Computed values

PET-MAD-S 1.6 (machine-learned potential) predicts that hexagonal ZrSiC2 (space group P63mc) has an elastic constant C44 of 55.72 GPa.
PET-OMat-S (machine-learned potential) predicts that tetragonal titania (space group P42/mnm) (lattice fixed to that of SnO2) has an elastic constant C44 of 75.36 GPa, a Poisson's ratio (Hill average) of 0.160, a longitudinal speed of sound in a polycrystal of 6.958 km/s, a transverse speed of sound in a polycrystal of 4.426 km/s and an elastic Debye temperature of 622.1 K. As measured, unstrained TiO2 (P42/mnm) has a Poisson's ratio of 0.28 (296 K, purity 99.6%, sample density 4.01 g/cm3). As measured, unstrained TiO2 (rutile, P42/mnm) has a C44 of 124.43 GPa (single crystal, 298 K), a longitudinal speed of sound of 9400 m/s (average value), a transverse speed of sound of 5.04 km/s (isotropic polycrystalline average) and a Debye temperature of 760 K.
PET-OMAD-S (machine-learned potential) gives trigonal ordered In0.5Ga0.5P0.5Sb0.5 (space group P3m1) an elastic constant C44 of 19.63 GPa, a Poisson's ratio (Hill average) of 0.313, a Vickers hardness (empirical estimate) of 3.472 GPa, a longitudinal speed of sound in a polycrystal of 4.025 km/s, a transverse speed of sound in a polycrystal of 2.100 km/s and an elastic Debye temperature of 233.6 K.
SevenNet-l3i5 (machine-learned potential) predicts that tetragonal ordered Hg0.5Cd0.5BaO2 (space group P4/mmm) has an elastic constant C44 of 3.61 GPa and a Poisson's ratio (Hill average) of 0.364.
optB88-vdW predicts that trigonal GeSSe (space group P3m1) has an elastic constant C44 of 8.74 GPa and a Poisson's ratio (Hill average) of 0.286.
GFN1-xTB (tight binding) predicts that hcp titanium has an elastic constant C44 of 46.85 GPa. As measured, it has a C44 of 46.7 GPa (hexagonal, single crystal, 293 K).
MACE-MPA-0 (machine-learned potential) predicts that tetragonal LaAgTi2O6 (space group P4/mmm) has an elastic constant C44 of 72.00 GPa, a Poisson's ratio (Hill average) of 0.313, a longitudinal speed of sound in a polycrystal of 7.087 km/s, a transverse speed of sound in a polycrystal of 3.695 km/s and an elastic Debye temperature of 536.7 K.
PET-OMat-S (machine-learned potential) predicts that trigonal In4ScSbAs5N (space group P3m1) has an elastic constant C44 of 13.34 GPa.
PBE+D3(BJ) predicts that ZrSSe (space group P-3m1) (remark: doubtful: differences from other cells or methods may come from unequal k-meshes, smearings or other settings) has an elastic constant C44 of 13.33 GPa.
MACE-MPA-0 (machine-learned potential) gives rhombohedral In3B2P2As3 (space group R3m) an elastic constant C44 of 15.13 GPa, a Poisson's ratio (Hill average) of 0.350, a Vickers hardness (empirical estimate) of 3.491 GPa, a longitudinal speed of sound in a polycrystal of 4.507 km/s, a transverse speed of sound in a polycrystal of 2.165 km/s and an elastic Debye temperature of 258.7 K.
optB88-vdW gives beta-elemental mercury (space group I4/mmm) (remark: doubtful: it relaxed to a cell whose proportions differ from the given one's by over 8%) an elastic constant C44 of 5.70 GPa, a Poisson's ratio (Hill average) of 0.396, a longitudinal speed of sound in a polycrystal of 1.261 km/s, a transverse speed of sound in a polycrystal of 0.523 km/s and an elastic Debye temperature of 57.29 K. In experiments on it, the Debye temperature is 93 K (β (tetragonal)). In experiments on Hg (solid, R-3m), the Poisson's ratio is 0.364 (83 K) and the longitudinal speed of sound is 1.7 km/s (solid, probably near melting point).
revPBE+D3(BJ) predicts that cubic aluminium (space group Fm-3m) (relaxed from fcc) has an elastic constant C44 of 46.97 GPa. In experiments on Al (Fm-3m), the C44 is 28 GPa (single crystal, 300 K).